| formula | space group | case | theory | remark | result |
|---|---|---|---|---|---|
| 4H-SiC | P63mc | Rh on C's site, 4H polytype, quasi-cubic (k) C site, charge -1, Rh relaxed off the site, no free-carrier scattering, 1e20 defects/cm³, averaged over directions | HSE06 (partly with r2SCAN force constants) + T-matrix and Boltzmann transport | the same calculation in r2SCAN missed its lab check on dopants that give free carriers; the defect's scattering is probably a little low; from a small supercell, whose images affect the defect strongly | lattice thermal conductivity at 300 K (with only the defect's force-constant change) 258 W/(m K) |
| wurtzite ZnO | P63mc | interstitial C, charge +1, 1 unpaired electron, no free-carrier scattering, 1e20 defects/cm³, averaged over directions | r2SCAN + T-matrix and Boltzmann transport | this method missed its lab check on dopants that give free carriers; the defect's scattering is probably a little low; leaves out scattering by the defect's spin or reorientation; rough, as an atom is too loosely held to be harmonic | lattice thermal conductivity at 300 K (free paths limited by boundaries to 20 nm) 8.76 W/(m K); lattice thermal conductivity at 300 K (free paths limited by boundaries to 100 nm) 15.0 W/(m K); lattice thermal conductivity at 300 K (free paths limited by boundaries to 1000 nm) 22.6 W/(m K) |